Computed values

[transition-state theory on rev-vdW-DF2//r2SCAN+rVV10] Si(100)-(2×1), with one Cl on each dimer atom, HfCl4 adsorbed, 1.18 nm² cell, gas at 10 Pa (remark: not checked against measurements): log10 of the equilibrium fractional coverage by the intact molecule, ignoring reactions (250 °C) = -10.3
[transition-state theory on HSE06-D3(BJ)//r2SCAN+rVV10] amorphous Si3N4 with surface densities of 4.3 NH2 and 4.3 NH per nm², H2O adsorbed on a full inhibitor layer of acetylacetone (enol) (bound by Hacac + NH2* → C5H7O2* + NH3; 3.4 per nm²), at a gas pressure of 10 Pa, in a 1.16 nm² simulation cell (remark: r2SCAN+rVV10 missed its lab check on layers' densities and losses; one patch of a glass that a learned potential made; the slab has a lower form): log10 of the equilibrium fractional coverage by the intact molecule, ignoring reactions (250 °C) = -8.1